DFT results

Task: estimate the r2SCAN+rVV10 result for an uncharged 180° domain wall in an NbOI$_{2}$-type monolayer of TiOBr$_{2}$ (started between two chains, two walls per 4 cells) (remark: not checked against measurements; the wall may be at a saddle, and functionals differ widely).
Answer: domain wall energy (negative if stripe domains are favored) 0.08 meV/Å, wall width from the steepest gradient between rows 3.6 Å and maximum polar displacement between domain walls normalized to the single-domain value 1

Q: What does r2SCAN-D4/SMD//B3LYP-D4 give for Zn–Se bond cleavage in Zn(OH)(H$_{2}$O)$_{2}$-SeH (a cluster model of ZnSe) by H$_{3}$PO$_{4}$ in aqueous solution (3 further explicit waters, etchant at 1 mol/L, a path on which the metal first binds the new group) (remark: this method missed its lab check; includes the metal's uptake of water; the metal may hold too few waters)?
A: The free energy of the pre-reaction complex with respect to the isolated reactants at 25 °C is -49.8 kJ/mol, the ΔG$_{TS1}$ relative to the sum of the isolated reactants (Zn–O bond making, T = 25 °C) is -29.1 kJ/mol, the Gibbs free energy of the intermediate (bond intact, new non-water ligand on the metal) relative to the separated reactants at 25 °C is -61.6 kJ/mol, the ΔG‡(TS2) with respect to the separated reactants for Zn–Se bond scission at 25 °C is -12.7 kJ/mol and the ΔG of the product complex vs. separated reactants (25 °C) is -30.1 kJ/mol.

Q: What does r2SCAN give for a Si dangling bond (backed by three Si, a centre of the Pb family) near the interface of SiO2 on Si(001) (0.9 Å into the Si from interface 1, total charge 0, reaction: Si-F + H2O → Si-OH + HF) (remark: one path at one site in one model; the reactants have a lower arrangement; the products have a lower arrangement; not checked against measurements)?
A: The ΔE = E$_{final}$ − E$_{initial}$ is 0.07 eV.

Q: What does r2SCAN give for BP (space group F$\bar{4}$3m, No. 216) (in shear on (111) along [11-2], other stresses relaxed) (remark: this method missed its lab check; another distortion may set in much earlier)?
A: The theoretical strength in shear τ$_{th}$ (first local maximum of the Cauchy stress) is 29.4 GPa and the theoretical strength as a fraction of the shear modulus (τ$_{th}$/μ) is 0.185.